HSE03 run on Cu2O (Pn-3m, no. 224), (111) facet, 4.9 Å film finished: CBM depth below vacuum = 4.11 eV; vs lab value: Cu2O (cuprite, Pn-3m): electron affinity 3.3 eV (approximate)
PBE+D3(BJ)+SOC run on Al6As (R-3m, no. 166), Ge incorporated on the Al sublattice (next to 5 Al and 1 As), 8.33% Ge (remark: doubtful: the average over energy may be far from the value at the Fermi level itself, and can even change the other way) finished: electronic density of states near the Fermi level (within about 0.4 eV) = 0.253 states/eV per atom
DFT (PBEsol) run on HfZrO4 (Cmmm), (100) surface, 13.7 Å film finished: ionisation energy = 7.41 eV
DFT (PBE) run on t-HfO2, Lu incorporated on the Hf sublattice, 1 in 8 finished: unit-cell parameter a = 3.625 Å
rSCAN run on B1 FLi, (001) facet, 10.0 Å film finished: CBM depth below vacuum = 0.45 eV; vs lab value: FLi (Fm-3m): electron affinity 1 eV (nanostructure, 15 nm nanocrystalline film on Si(001), not epitaxial, (e)
optB88-vdW run on HfTiSe2Te2 (P2/m), Bi substituting for Se, 1 in 8 finished: electronic density of states near the Fermi level (within about 0.4 eV) = 0.444 states/eV per atom
DFT (PBEsol) run on Ta2C (Pbcn), (001) surface, 5.4 Å film finished: electronic density of states near the Fermi level (within about 0.2 eV) = 0.843 states/eV per atom
DFT (r2SCAN) run on rutile-type CrO2, (001) facet, 7.2 Å film (remark: doubtful: it includes the strain energy of another functional's geometry) finished: E_surf = 1.77 J/m2
DFT (PBEsol) run on ordered Al0.75Ga0.25As (P-43m, no. 215) finished: E_form = -0.40 eV per atom
revPBE run on TiVSi4 (P2/c), (001) surface, 4.1 Å film finished: theoretical Eg = 0.00 eV
MACE-MPA-0 (machine-learned potential) run on MnFe2Ni3 (Pmmm) finished: bulk modulus K = 159 GPa
DFT (PBEsol) run on CNZr2 (R-3m, no. 166), Ti incorporated on the Zr sublattice, 1 in 14 finished: substitutional energy = 0.52 eV
DFT (PBEsol) run on H6MgSr2, (10-10) slab, about 9 Å thick (on the ordered crystal's own axes), with I for the outermost H finished: CBM depth below vacuum = 3.20 eV
DFT (PBE) run on NbW (Cmmm, no. 65), (010) facet, 13.7 Å film finished: E_surf = 2.64 J/m2
PBE0@PBE run on RbBa2PCl2 (P-6m2), (11-20) surface, 6.7 Å film finished: CBM depth below vacuum = 1.46 eV
HSE06@PBE run on InN, (11-20) slab, about 7 Å thick, with Ga for the outermost In finished: theoretical smallest valence-to-conduction band gap at the same k-point = 1.879 eV